NH$_{2}$ adsorbed on a bare TiC(100) slab, associative (non-dissociative) adsorption at 0.82 nm⁻²
functional: r2SCAN+rVV10
substrate deformation energy E$_{def}$,sub: 0.40 eV
ΔE$_{def}$ of the adsorbate: 0.02 eV
ΔE$_{int}$ of the deformed adsorbate and slab: -2.70 eV
nonlocal dispersion contribution to the adsorption energy: -0.15 eV
change in vibrational zero-point energy (ZPE) due to adsorption: 0.22 eV
maximum harmonic frequency of the adsorbate: 3432 cm-1

SiH2(NHtBu)2 adsorbed on W(110), with half a layer of O in threefold hollows (2×1), associative (non-dissociative) adsorption at 0.59 nm⁻²
functional: r2SCAN+rVV10
remark: at best metastable, as a reacted form is lower in r2SCAN+rVV10
substrate deformation energy E$_{def}$,sub: 0.10 eV
ΔE$_{def}$ of the adsorbate: 0.52 eV
ΔE$_{int}$ of the deformed adsorbate and slab: -2.08 eV
nonlocal dispersion contribution to the adsorption energy: -0.86 eV

hexafluoroacetylacetone (enol) adsorbed on bare monoclinic HfO2(001), associative (non-dissociative) adsorption at 0.95 nm⁻²
functional: r2SCAN+rVV10
remark: the surface is metastable, as it has a lower form; at best metastable, as a reacted form is lower in r2SCAN+rVV10; a bond of the surface opens
substrate deformation energy E$_{def}$,sub: 3.43 eV
ΔE$_{def}$ of the adsorbate: 4.23 eV
ΔE$_{int}$ of the deformed adsorbate and slab: -11.16 eV
nonlocal dispersion contribution to the adsorption energy: -0.75 eV

EtSH adsorbed on AlN(10-10), with one OH on each top Al and one H on each top N, associative (non-dissociative) adsorption at 1.08 nm⁻²
functional: r2SCAN+rVV10
remark: the surface is metastable, as it has a lower form
substrate deformation energy E$_{def}$,sub: 0.11 eV
ΔE$_{def}$ of the adsorbate: 0.01 eV
ΔE$_{int}$ of the deformed adsorbate and slab: -0.59 eV
nonlocal dispersion contribution to the adsorption energy: -0.23 eV

RuCp2 adsorbed on fluorinated bixbyite Y2O3(111), with 9.3 F per nm², coverage 0.52 per nm², intact
functional: r2SCAN+rVV10
remark: one of several forms of this termination
substrate deformation energy E$_{def}$,sub: 0.09 eV
ΔE$_{def}$ of the adsorbate: 0.01 eV
ΔE$_{int}$ of the deformed adsorbate and slab: -0.74 eV
nonlocal dispersion contribution to the adsorption energy: -0.35 eV

acetylacetone (enol) adsorbed on hydroxylated α-Al2O3(0001), with 5.1 terminal OH and 5.1 bridging OH per nm², associative (non-dissociative) adsorption at 0.73 nm⁻²
functional: r2SCAN+rVV10
remark: a bond of the surface opens
substrate deformation energy E$_{def}$,sub: 1.60 eV
ΔE$_{def}$ of the adsorbate: 1.12 eV
ΔE$_{int}$ of the deformed adsorbate and slab: -4.25 eV
nonlocal dispersion contribution to the adsorption energy: -0.45 eV

AsH$_{3}$/Si(110):H, with each top-layer Si bonded to a single H, associative (non-dissociative) adsorption at 0.80 nm⁻²
functional: r2SCAN+rVV10
substrate deformation energy E$_{def}$,sub: 0.00 eV
ΔE$_{def}$ of the adsorbate: 0.00 eV
ΔE$_{int}$ of the deformed adsorbate and slab: -0.14 eV
nonlocal dispersion contribution to the adsorption energy: -0.10 eV
change in vibrational zero-point energy (ZPE) due to adsorption: 0.02 eV
maximum harmonic frequency of the adsorbate: 2196 cm-1

CoCp(CO)2 adsorbed on hydroxylated wurtzite ZnO(0001), with 5.6 bridging OH per nm², associative (non-dissociative) adsorption at 0.92 nm⁻²
functional: r2SCAN+rVV10
remark: the slab has an unscreened polarization field; a bond of the surface opens
substrate deformation energy E$_{def}$,sub: 3.46 eV
ΔE$_{def}$ of the adsorbate: 2.27 eV
ΔE$_{int}$ of the deformed adsorbate and slab: -7.61 eV
nonlocal dispersion contribution to the adsorption energy: -0.61 eV

C$_{2}$H$_{4}$ adsorbed on Cl-terminated Ge(100)-(2×1) with one Cl per dimer atom, associative (non-dissociative) adsorption at 0.78 nm⁻²
functional: r2SCAN+rVV10
remark: at best metastable, as a reacted form is lower in r2SCAN+rVV10
substrate deformation energy E$_{def}$,sub: 0.00 eV
ΔE$_{def}$ of the adsorbate: 0.00 eV
ΔE$_{int}$ of the deformed adsorbate and slab: -0.17 eV
nonlocal dispersion contribution to the adsorption energy: -0.10 eV
change in vibrational zero-point energy (ZPE) due to adsorption: 0.02 eV
maximum harmonic frequency of the adsorbate: 3223 cm-1

θ-TaN(0001) with a full layer of NH in the next N sites and adsorbed Si$_{2}$Cl$_{6}$, associative (non-dissociative) adsorption at 1.12 nm⁻²
functional: r2SCAN+rVV10
remark: an idealized termination
substrate deformation energy E$_{def}$,sub: 0.00 eV
ΔE$_{def}$ of the adsorbate: 0.07 eV
ΔE$_{int}$ of the deformed adsorbate and slab: -0.60 eV
nonlocal dispersion contribution to the adsorption energy: -0.51 eV

CO adsorbed on 4H-SiC(000-1), with one H on each top C atom, coverage 1.02 per nm², intact
functional: r2SCAN+rVV10
substrate deformation energy E$_{def}$,sub: 0.00 eV
ΔE$_{def}$ of the adsorbate: 0.00 eV
ΔE$_{int}$ of the deformed adsorbate and slab: -0.10 eV
nonlocal dispersion contribution to the adsorption energy: -0.08 eV
change in vibrational zero-point energy (ZPE) due to adsorption: 0.01 eV
maximum harmonic frequency of the adsorbate: 2187 cm-1

SiH(NMe2)3 adsorbed on GaN(0001), with NH2 on three in four of the top Ga atoms and NH3 on the rest, coverage 0.95 per nm², intact
functional: r2SCAN+rVV10
remark: the slab has an unscreened polarization field
substrate deformation energy E$_{def}$,sub: 0.01 eV
ΔE$_{def}$ of the adsorbate: 0.04 eV
ΔE$_{int}$ of the deformed adsorbate and slab: -0.66 eV
nonlocal dispersion contribution to the adsorption energy: -0.46 eV

RuO$_{4}$ on the hydroxylated (111) surface of cubic bixbyite In$_{2}$O$_{3}$, 3.4 bridging OH nm⁻², associative (non-dissociative) adsorption at 0.56 nm⁻²
functional: r2SCAN+rVV10
substrate deformation energy E$_{def}$,sub: 0.10 eV
ΔE$_{def}$ of the adsorbate: 0.36 eV
ΔE$_{int}$ of the deformed adsorbate and slab: -1.56 eV
nonlocal dispersion contribution to the adsorption energy: -0.38 eV
change in vibrational zero-point energy (ZPE) due to adsorption: 0.02 eV
maximum harmonic frequency of the adsorbate: 943 cm-1

O$_{2}$/c(2×2)-Cl/Cu(100), θ(Cl) = 0.5 ML in fourfold hollow sites, associative (non-dissociative) adsorption at 0.99 nm⁻²
functional: r2SCAN+rVV10
substrate deformation energy E$_{def}$,sub: 0.00 eV
ΔE$_{def}$ of the adsorbate: 0.00 eV
ΔE$_{int}$ of the deformed adsorbate and slab: -0.12 eV
nonlocal dispersion contribution to the adsorption energy: -0.08 eV
change in vibrational zero-point energy (ZPE) due to adsorption: 0.01 eV
maximum harmonic frequency of the adsorbate: 1620 cm-1

Zr(NMe2)4 adsorbed on bare In0.5Ga0.5As(110), coverage 0.51 per nm², intact
functional: r2SCAN+rVV10
remark: the alloy is an ordered stand-in
substrate deformation energy E$_{def}$,sub: 0.63 eV
ΔE$_{def}$ of the adsorbate: 1.26 eV
ΔE$_{int}$ of the deformed adsorbate and slab: -4.07 eV
nonlocal dispersion contribution to the adsorption energy: -0.82 eV